First-principles data

CCSD(T)//ωB97X-D3(BJ) predicts that the gas-phase dissociative ionization e⁻ + SnMe3(NH2) → SnMe3⁺ + NH2 + 2 e⁻ (remark: not checked against measurements) has a 0 K thermochemical threshold energy of 9.71 eV. ωB97M-V//ωB97X-D3(BJ) predicts that gaseous LaO⁻ (anion of: lanthanum monoxide) (remark: the ion may have a lower form) has a lowest-energy spin multiplicity of 1. CCSD(T)//ωB97X-D3(BJ) predicts that the gas-phase EI fragmentation pathway SiCl3(SH) + e⁻ → [SiCl3]⁺ + SH + 2e⁻ (remark: not checked against measurements) has a 0 K thermochemical threshold energy of 11.65 eV. rev-vdW-DF2 gives Se_W in free-standing monolayer 2H-WSe2 (remark: not checked against measurements) a formation energy when neutral (from solid Se and bcc W) of 4.68 eV, an E_form of the neutral defect, W-rich of 5.42 eV and an E_form of the neutral defect, Se-rich of 3.20 eV. DFT-r2SCAN predicts that wurtzite-type AlN with beryllium substituted on 16.7% and tin on 16.7% of the cation sites (stress-free, one quasi-random Al32Be8Sn8N48 cell) has a longitudinal sound velocity v33^D of 9.32 km s⁻¹. scalar-relativistic r2SCAN predicts that the S + Ti system (two neutral atoms in free space) (lowest electronic state found, the interaction energy over the bare nuclei's repulsion) (remark: not checked against measurements; r2SCAN's free Ti atom has a configuration that isn't the lowest in CCSD(T)) has a screening function of the repulsive pair potential at 0.8 Å of 0.0295, a screening function of the repulsive pair potential at 0.9 Å of 0.0201, a screening function of the repulsive pair potential at 1 Å of 0.0137, a screening function of the repulsive pair potential at 1.1 Å of 0.00953, a screening function of the repulsive pair potential at 1.2 Å of 0.00662 and a screening function of the repulsive pair potential at 1.3 Å of 0.00443. binary-encounter-Bethe (BEB) theory on Hartree-Fock orbitals with an ωB97M-V threshold predicts that gaseous GeClI3 (name: chlorotriiodogermane) (remark: not checked against measurements) has a total EI cross section (70 eV) of 20.4 Å², a total EI cross section (100 eV) of 18.8 Å², a total EI cross section (200 eV) of 13.8 Å², a total EI cross section (500 eV) of 7.57 Å² and a total EI cross section (1000 eV) of 4.47 Å². harmonic transition-state theory on rev-vdW-DF2 predicts that the formation of MoO2(NH2)Br* and HBr* from MoO2(HBr)(NH2)Br* on the Mo/N-terminated (001) facet of β-phase Mo2N (remark: this method missed its lab check on barriers; the barrier may be far too high, as the path may not begin at the reactant's lowest pose; no saddle, as the path falls straight to the products) has a log10 of the forward rate coefficient in s⁻¹ at 200 °C of -17.6, a log10 of the forward rate coefficient in s⁻¹ at 300 °C of -12.4, a log10 of the forward rate coefficient in s⁻¹ at 400 °C of -8.8 and a log10 kb (s⁻¹ per site, unit coverages) at 300 °C of -14.1. DFT-r2SCAN gives substitutional Ni on the Al site at the Σ5(210)[001] symmetric tilt grain boundary of CsCl-type NiAl (5.45 solute atoms per nm²) a d_min(Ni-Ni) of 2.54 Å, a nearest-neighbor Ni-Al distance (shortest) of 2.60 Å, a Bader-analysis charge state of the nickel solute (negative = electrons gained) of -0.46 e and a grain boundary expansion relative to the clean boundary, measured along the boundary normal of -0.16 Å. r2SCAN-D4//ωB97X-D3(BJ) predicts that the gas-phase dissociative ionization e⁻ + Fe(PF3)3 → Fe(PF3)2⁺ + PF3 + 2 e⁻ (remark: not checked against measurements) has a 0 K thermochemical threshold energy of 8.55 eV. PBE0-D3(BJ) on r2SCAN+rVV10 geometries predicts that the reaction In-O + H2O → In-OH + H-O of one molecule with one In-O bond in amorphous In2O3 (at one 2.23 Å bond picked as typical, with the attacked In bonded to 6 O, and the leaving O to 4 In at angles of 101°, 103° and 114° to the bond) (remark: barely checked against measurements; a learned potential made the glass; other bonds change too; probably about 0.2 eV too low, to judge by coupled cluster on molecules; the search is unsure in glasses with a metal; includes the molecule's move from another atom, where it may react more easily) has an Ea (from the molecule's lowest state next to the bond) of 1.20 eV. B3LYP-D4/C-PCM with no outer waters gives [SnF(OH)3]²⁻(aq) (seesaw, singlet) a r(O–H) for the most positive H of 0.971 Å, a vibrational ZPE of 96.6 kJ mol⁻¹ and a co-ordination number of the tin centre of 4. DFT (LDA) gives Y-doped wurtzite GaN with Y on 33.3% of cation sites ((0001) film at -3% biaxial strain, one quasi-random Ga32Y16N48 cell, single domain) (remark: not checked against measurements) an elastic stiffness constant C11 of 233 GPa, an elastic stiffness constant C12 of 131 GPa, an elastic stiffness constant C13 of 131 GPa, an elastic stiffness constant C33 of 270 GPa and an elastic stiffness constant C44 of 39 GPa. optB88-vdW//r2SCAN+rVV10 gives a full inhibitor layer of CF3COOH (bound by CF3COOH + NH2* → C2O2F3* + NH3) on a-Si3N4 slab terminated by NH2 (4.3 nm⁻²) and NH (4.3 nm⁻²) (1.16 nm² cell, 3.4 molecules per nm²) (remark: r2SCAN+rVV10 missed its lab check on layers' densities and losses; one patch of a glass that a learned potential made; the slab has a lower form) a mean per-molecule reaction energy (ΔE) of -0.70 eV and a re-adsorption reaction energy of the least strongly bound molecule of -0.46 eV. DD-r2SCAN predicts that an oxygen self-interstitial (O_i) in sapphire (Al2O3) (in its lowest form at each charge) (remark: not checked against measurements) has an algebraically smallest eigenvalue of Pij, the elastic dipole tensor, in the 0 charge state (positive if the crystal expands) of 10.0 eV, a median of the three elastic dipole tensor eigenvalues for the defect with charge 0 (positive when the crystal tends to expand) of 11.1 eV and a largest eigenvalue of the defect force-dipole tensor at charge 0 (positive when the defect expands the lattice) of 18.0 eV. scalar-relativistic PBE0 predicts that an isolated pair of neutral Mn and Zn atoms (lowest electronic state found, head-on collision, by centre-of-mass energy) (remark: not checked against measurements) has an apsis of the collision at 1000 eV of 0.527 Å and an apsis of the collision at 3000 eV of 0.374 Å. HSE06-D3(BJ)//r2SCAN+rVV10 gives the reaction O-AlMe(OiPr)* + NH2 → O-Al(OiPr)(CH2)* + NH3 (hydrogen abstraction by a radical; following O-H* + AlMe2(OiPr) → O-AlMe(OiPr)* + CH4; the grafted Al is bonded to one O and one OH of the surface) on α-cristobalite SiO2(101) surface with 4.9 single silanol groups/nm² (1.63 nm² cell) an E_LUMO − E_vac of the slab after reaction, with any gaseous byproduct removed of -2.47 eV. HSE06 (partly with r2SCAN force constants) + T-matrix and Boltzmann transport gives boron in an interstitial position (B_i) in zinc-blende AlAs [F-43m, no. 216] (charge +1, no free-carrier scattering) (remark: the same calculation in r2SCAN missed its lab check on dopants that give free carriers; the defect's scattering is probably a little low; from a small supercell, whose images affect the defect strongly) a lattice contribution to the thermal conductivity at 300 K with 1 × 10¹⁷ defects per cm³ of 99.4 W/m-K, a 300 K lattice thermal conductivity at a defect density of 1E18 cm-3 of 94.4 W/m-K, a lattice thermal conductivity (LTC) with 1 × 10^19 defects/cm^3 at T = 300 K of 70.9 W/m-K, a lattice thermal conductivity κL (300 K, 1e20 defects/cm³) of 31.8 W/m-K and a lattice thermal conductivity at 300 K for a defect concentration of 1 × 10²¹ cm⁻³ of 11.0 W/m-K. HSE06 on r2SCAN geometries gives a Ga atom (bonded to 4 O; 2.57 Å from the defect) at an O vacancy holding one H (charge -1; as H on metal; the missing O was bonded to 1 In and 2 Ga; nearest metals Ga at 1.6 Å, In at 2.3 Å, Ga at 2.6 Å, Zn at 3.5 Å and Ga at 3.5 Å) in reduced-density amorphous InGaZnO4 (ρ = 5.53 g cm⁻³) (remark: such values missed their lab check; a learned potential made the glass; metals trap two of the electrons, and in HSE06 such forms are almost never as stable as charge +1; includes a lasting rearrangement of the glass; the sign means little, as η is near 1) a gallium-71 quadrupolar coupling C_Q of -18.1 MHz. a mean-field microkinetic model on rev-vdW-DF2 (worse than guessing on published processes) predicts that thermal ALD of Ru on Ru(0001) from Ru(chd)(CO)3, then CH3CH2OH (doses: 10 Pa for 2 s then 100 Pa for 10 s, with 5 s purges, chd: 1,3-cyclohexadiene) (remark: this model missed its lab check; the model has no sink for the precursor's carbon, so any that stays limits growth; by-products leave only because the model's crowding weakens their binding; unlimited, CVD-like growth from an endless supply of gas, with solid C favoured) has a net Ru GPC at 100 °C of 0.85 atoms/nm², a net Ru GPC at 200 °C of 8.8 atoms/nm², a net Ru GPC at 300 °C of 360 atoms/nm² and a net Ru GPC at 400 °C of 26000 atoms/nm². transition-state theory on rev-vdW-DF2//r2SCAN+rVV10 predicts that the reaction OH* + H2 → H* + H2O on OH-terminated wz-CoO(0001), 5.7 bridge-bonded OH per nm², a model for cobalt's native oxide (1.40 nm² cell, gas at 10 Pa) (remark: r2SCAN+rVV10 missed its lab check on barriers; this method nearly closes the oxide's gap; with estimated vibrations) has a log10 of the net rate per site in s⁻¹ at 150 °C, ignoring competing reactions of -5.4, a log10 of the net rate per site in s⁻¹ at 250 °C, ignoring competing reactions of -3.2, a log10 of the net rate per site in s⁻¹ at 350 °C, ignoring competing reactions of -1.7 and a log10 of the net rate per site in s⁻¹ at 450 °C, ignoring competing reactions of -0.7. r2SCAN molecular dynamics predicts that one impact of a neutral 35 eV Ar atom on fluorinated m-HfO2(-111) slab with F coverage of 18.3 nm⁻² (incident along the normal, aimed at a point 0.1 Å from the middle of the widest gap between the top atoms, on a line that passes 1.73 Å from F 1.0 Å above the top and 1.85 Å from F 0.3 Å above the top, slab at 0 K, depths below the host's highest atom, negative above it) (remark: one trajectory, not a mean) has a depth coordinate of the projectile at time 32.2 fs of -0.99 Å, a depth coordinate of the projectile at time 40.4 fs of -1.43 Å, a depth coordinate of the projectile at time 49.1 fs of -1.98 Å, a depth coordinate of the projectile at time 58 fs of -2.58 Å, a depth coordinate of the projectile at time 67 fs of -3.20 Å and a depth coordinate of the projectile at time 75.9 fs of -3.81 Å. PBEsol (partly with r2SCAN force constants) + T-matrix and Boltzmann transport predicts that interstitial H in beta-Ga2O3 [C2/m] (charge +1, no free-carrier scattering, 1e20 defects/cm³, averaged over directions) (remark: the same calculation in r2SCAN missed its lab check on dopants that give free carriers; the defect's scattering is probably a little low; probably a little high, from the phonon mesh; rough, as an atom is too loosely held to be harmonic) has a drop in κ_lat at T = 300 K of 13 % and a defect-induced thermal resistivity at 300 K of 8.6 m K/kW. a collision-limit estimate on r2SCAN-D4//PBE0-D3(BJ) gives the gas-phase reaction LaCp2(NEt2) → LaCp2 + NEt2 (remark: not checked against measurements) an upper-bound log10 k(p→∞) at 200 °C, with k in s⁻¹ of -16.0, an upper-bound log10 k(p→∞) at 300 °C, with k in s⁻¹ of -9.8 and an upper-bound log10 k(p→∞) at 400 °C, with k in s⁻¹ of -5.5. LAK on r2SCAN geometries gives an O atom (bonded to 2 In and 2 Zn; 2.99 Å from the defect) at an O vacancy (charge +2; the missing O was bonded to 3 In and 1 Zn; nearest metals Zn at 1.7 Å, In at 2.6 Å, In at 2.7 Å, In at 2.8 Å and Zn at 3.2 Å) in amorphous In-Zn-O with In:Zn = 1:3 (remark: such values missed their lab check; a learned potential made the glass; includes a lasting rearrangement of the glass) a nuclear quadrupole coupling constant C_Q of ¹⁷O of -1.44 MHz. DFT-PBEsol predicts that wurtzite AlN with Zn on 12.5% of the cation sites and Mo on 4.17% of the cation sites (stress-free, one quasi-random Al40Zn6Mo2N48 cell, lowest unconstrained path found for polarization reversal in 48 formula units) (remark: not checked against measurements) has a polarisation switching barrier of 84.4 meV per formula unit. DFT-HSE06 gives free-standing InSe monolayer with an Ni adatom (remark: the same atoms are lower as another defect; the spin is unsure; may be a broken-symmetry spin state; such sites, shapes and spins missed their lab check) a net magnetic moment from spin at q = 0 of 0.0 μB. transition-state theory on r2SCAN+rVV10 predicts that one HCl molecule in amorphous SiC:H with a hydrogen content of 42 at.% (simulation cell Si40C44H60) (at one cell's bottleneck, in a ring of 9 Si and 9 C atoms, centred 1.59 Å from the nearest atom of the undisturbed glass, closest contact H to H 1.17 Å) (remark: not checked against measurements; the glass is a bond-switching model; for the intact gas, which may also react with the glass; a lower path may be missing; uncertain by an order of magnitude or more; a real film may be far more permeable) has a log₁₀ gas permeability in mol·m/(m²·s·Pa), that cell, dilute limit, 25 °C of -61.6, a log₁₀ gas permeability in mol·m/(m²·s·Pa), that cell, dilute limit, 200 °C of -44.7 and a log₁₀ gas permeability in mol·m/(m²·s·Pa), that cell, dilute limit, 400 °C of -36.2. r2SCAN+rVV10 predicts that atomic H adsorbed on fluorinated bixbyite Y2O3(111), with 9.3 F per nm² (coverage 0.52 per nm²) (remark: not checked against measurements; a self-trapped state could be lower; the gap nearly closes, so it's sensitive to the cell and method; one of several forms of this termination) has an adsorption energy, defined as E(adsorbate/surface) − E(surface) − E(free adsorbate) of -0.87 eV and an adsorption energy with respect to 1/2 H2(g) of 1.47 eV. ωB97M(2) with measured sublimation enthalpies and rev-vdW-DF2's formation energy of the solid predicts that the reaction 3 Mo((CH3)3CN)2(N(CH3)2)2(g) + SiH3CH3(g) → Mo3Si(s) + 6 CH3C(CH2)CH3(g) + 6 CH3NCH2(g) + HCN(g) + 17/2 H2(g) + 5/2 N2(g) (remark: the same calculation in ωB97M-V missed its lab check) has a reaction enthalpy at 298 K of 8.37 eV. RPBE//rev-vdW-DF2 gives Al-terminated RuAl(100) with an adlayer of Al(CH3) (1.07 nm² cell) (remark: not checked against measurements; lies above a mixture of thinner and denser layers in rev-vdW-DF2) a ΔEf per adsorbate at 1.9 nm^-2 vs. Al(s), CH4(g), H2(g), mean of 0.64 eV, a ΔEf per adsorbate at 2.8 nm^-2 vs. Al(s), CH4(g), H2(g), mean of 0.63 eV, a ΔEf per adsorbate at 3.7 nm^-2 vs. Al(s), CH4(g), H2(g), mean of 0.65 eV and a ΔEf per adsorbate at 5.6 nm^-2 vs. Al(s), CH4(g), H2(g), mean of 0.61 eV. B2GP-PLYP-D3(BJ)//ωB97X-D3(BJ) gives the gas-phase dissociative ionization e⁻ + C3F3 → CFCCF⁺ + F + 2 e⁻ (parent molecule: trifluoropropargyl radical) (remark: not checked against measurements) a 0 K thermochemical threshold energy of 13.43 eV.